Calculated properties

gas-phase ligand exchange Ir(hfac)(CO)2 + BH3 → IrH(CO)2 + BH2OC(CF3)(CHC(CF3)(O)), hfac: hexafluoroacetylacetonate by ωB97M-V//ωB97X-D3(BJ) (remark: not checked against measurements) => relative enthalpy ΔH of the singlet TS in step 2 of 2 at 298 K (separated reactants as zero) -33.6 kJ mol⁻¹